ωB97X-D3(BJ) predicts that the reaction of VCl4 with SiH2Cl2 to form V(SiHCl2)Cl3 and HCl in the gas phase has a V-Si distance (new bond in the first product) of 2.42 Å, a V-Si Mayer bond order (new bond in the first product) of 0.90, a Hirshfeld charge on the V in the first product of 0.27 e, a H-Cl distance (new bond in the second product) of 1.28 Å and a H-Cl Mayer bond order (new bond in the second product) of 0.99.